Computed values

According to HSE06@PBE, a sheet of InS (two layers, turned 180°, S over In) has an electron affinity of 4.45 eV.
According to rev-vdW-DF2, a sheet of cobalt dibromide (CoBr2) (bilayer, 180° twist, Br above subsurface Br) (remark: doubtful: the run may have ended in a false, metastable or unconverged electronic or spin state) has an electron affinity of 5.98 eV.
According to MACE-MPA-0 (machine-learned potential), 1T-cobalt ditelluride has a formation energy of -0.23 eV per atom. As measured, CoTe2 (Pnnm) has a formation enthalpy of -19.5 kcal/mol (measured at 603-723 K, corrected to 298 K with estimated heat capacity change, emf cell).
At the r²SCAN level, FeZnSb2 (No. 164) shows a net magnetic moment of 0.38 μB per atom.
According to r2SCAN+D3(BJ), a sheet of indium zinc sulfide (ZnIn2S4) (bilayer, 180° twist, S above subsurface S) (remark: doubtful) has a work function of 7.13 eV.
According to PBE, Ti4P2IBr (No. 187) (1/1 superlattice) has a calculated band gap of 0.00 eV.
According to MACE-MPA-0 (machine-learned potential), Ge3Sn (P3m1) has a formation energy of 0.04 eV per atom.
At the LAK level, a sheet of WSSe (two layers, parallel, S over a hollow) (remark: doubtful) shows an electron affinity of 3.18 eV.